First-principles data

Calculations on AgInSSe (No. 166) with MACE-MPA-0 (machine-learned potential) (remark: without LO-TO splitting) yield a highest Γ-point phonon frequency of 245 1/cm.
With HSE06, we obtain for Mo3TiC2P2 (No. 156) (remark: without LO-TO splitting) a highest Γ-point phonon frequency of 655 1/cm.
With r²SCAN+D3(BJ), we obtain for Sn2ZrHfS8 (No. 8) an average volume per atom of 22.9 Å³/atom.
With EAM (force field), we obtain for CuAl (No. 191) (+2.4% [1-100] uniaxial strain) (remark: without LO-TO splitting) a highest Γ-point phonon frequency of 378 1/cm.
Calculations on PtLaSb (No. 186) with MACE-MPA-0 (machine-learned potential) yield a frequency of the lowest Γ-point optical mode (negative values denote imaginary frequencies) of 49.79 1/cm.
With PBEsol, we obtain for Cu2IrMg (No. 123) a formation energy of -0.08 eV per atom.
With PBEsol, we obtain for ScSb2 (I4/mcm) a basal-plane resistivity scaling figure of merit (ρ_0λ) of 17.42 10⁻¹⁶ Ω m², a product of resistivity and electron mean free path along the c direction of 9.871 10⁻¹⁶ Ω m², a Poisson's ratio from the Hill-averaged bulk and shear moduli of 0.374, a longitudinal wave velocity of the polycrystalline aggregate of 3.837 km/s, a polycrystalline shear wave velocity of 1.723 km/s and a Θ_D (elastic) of 200.8 K.
With PBEsol, we obtain for AlNiRuMn (No. 216) an average volume per atom of 12.4 Å³/atom.
With PBEsol, we obtain for BaSrAgZn (R3m) an electronic density of states near the Fermi level (within about 0.2 eV) of 0.831 states/eV per atom, an isotropic shear modulus μ (Hill approximation) of 8.37 GPa, an aggregate Young's modulus Y (VRH) of 21.87 GPa, a stiffness matrix element C11 of 42.93 GPa, a stiffness matrix element C12 of 22.77 GPa and a stiffness matrix element C13 of 9.07 GPa.
With vdW-DF-cx, we obtain for Hf3Rh6Zn2Ga (Immm) (remark: doubtful: it includes the strain energy of another functional's geometry) a formation energy of -0.86 eV per atom.
Calculations on In2ZnS2TeSe (No. 1) with rSCAN (remark: doubtful: it includes the strain energy of another functional's geometry) yield a formation energy of -0.71 eV per atom.
With PBEsol, we obtain for Zn4S2SeTe (No. 115) a stiffness matrix element C33 of 89.12 GPa, a stiffness matrix element C44 of 39.00 GPa, a Poisson's ratio from the Hill-averaged bulk and shear moduli of 0.306, a longitudinal wave velocity of the polycrystalline aggregate of 4.589 km/s, a polycrystalline shear wave velocity of 2.425 km/s and a Θ_D (elastic) of 288.0 K.